- bare Pt(111) surface, surface Pt atom (bonded to 9 Pt, and to C of the adsorbate; 0.2 Å above the adsorbate-free surface's top heavy atom; one of 3 alike) beside the adsorbed product of the step Ru(dmbd)(CO)3 → C9H9O3Ru* + H* (Ru(dmbd)(CO)3 dissociates at a C-H bond of one of the diene's methyls; dmbd = 2,3-dimethylbutadiene), adsorbate coverage of 0.94 per nm²: RPBE ΔSCF on r2SCAN+rVV10 geometries (remark: its lab check passed, but had no case like this; the program warned about the relaxation's electronic state; the product may have lower forms) Pt 4f7/2 core-level binding energy (CLBE, Fermi-level reference, aligned to one measured peak) 71.56 eV, ΔE_B(Pt 4f7/2) relative to the substrate line 0.49 eV